{"compound": "Y6NiSn2", "space_group": "P-62m, #189", "method": "TM", "average DOS within approximately ±0.4 eV of the Fermi level [states/eV per atom]": 1.332}
{"compound": "Y8GeP3Se4", "space_group": "R-3m, #166", "system": "S_{P} defect, sublattice concentration 1/6", "method": "DFT-PBEsol", "ΔE_sub [eV]": -0.75}